Simulation summary

Compound, Symmetry, Functional, Remark, "Energy of mixing ΔE_mix (reference states: PdSe₂ and PdS₂, both in space group P3̄m1) [meV atom⁻¹]"
trigonal Pd₄SeS₇, P3m1, DFT-LDA, doubtful: it includes the strain energy of another functional's geometry, 1.512